Crystal	System	Method	Remark	Energy relative to the polar phase [meV per 8-atom cell]
an NbOI2-type monolayer of NbOCl2	at +1% biaxial strain, in a form with no polar shift, on the polar form's lattice	r2SCAN meta-GGA	not checked against measurements	115.27